First-principles data

Formula  Case  Theory  Remark  Mean Bader net charge q of the O atoms in the interfacial layer [e]  d_min(O-Mo) [Å]  d_min(O-Ru) [Å]
bcc Mo(110) / 29 O atoms per nm² / hcp Ru(0001) junction  stacking from bottom to top, 14:15 coincidence cell, strain ≤ 1.4%, close-packed rows rotated by 11° from one crystal to the next  DFT-r2SCAN  an idealized interface; a lower structure may exist  -1.11  1.87  2.07